Simulation summary

r2SCAN+U gives NiTiWO6 (space group P-31c, #163) a sizes of spin moments (with spin-orbit coupling, Ni) of 1.73 μB.
r2SCAN+U predicts that Fe2WO6 (space group Pnnm, #58) has a sizes of spin moments (with spin-orbit coupling, Fe) of 3.92 μB.